antipolar o-ZrO₂ (Pbca) with 12.5% Ga cation substitution compensated by 3.12% vacancies on the O sublattice, epitaxial constraint: polar phase (111), biaxial strain +2%, orientation of lowest energy for this phase, 1 SQS, Zr₂₈Ga₄O₆₂
functional: r²SCAN+rVV10
average AIM (Bader) charge of Ga: 1.99 e
average AIM (Bader) charge of Zr: 2.68 e
average AIM (Bader) charge of O: -1.34 e

B1-phase GaN with Li occupying 12.5% and Ta occupying 12.5% of cation sites, σ = 0, single SQS configuration, Ga₃₆Li₆Ta₆N₄₈
functional: r²SCAN+rVV10
average AIM (Bader) charge of Ga: 1.74 e
average AIM (Bader) charge of Ta: 2.64 e
average AIM (Bader) charge of Li: 0.89 e
average AIM (Bader) charge of N: -1.75 e

layered hexagonal (held flat) GaN with Zn on 8.33% of the cation sites and Hf on 8.33% of the cation sites, clamped to the wurtzite phase's (0001) plane at 0% biaxial strain, one quasi-random Ga40Zn4Hf4N48 cell
functional: r²SCAN+rVV10
average AIM (Bader) charge of Ga: 1.69 e
average AIM (Bader) charge of Zn: 1.11 e
average AIM (Bader) charge of Hf: 2.36 e
average AIM (Bader) charge of N: -1.70 e

Ga-substituted polar orthorhombic Hf₀.₅Zr₀.₅O₂ with Ga on 12.5% of cation sites and 3.12% of the O sites vacant to compensate it, (001) epitaxial film, +2% biaxial strain, alloy modeled by one Hf₁₄Zr₁₄Ga₄O₆₂ SQS
functional: r²SCAN+rVV10
remark: the polar phase is strongly distorted
average AIM (Bader) charge of Ga: 2.00 e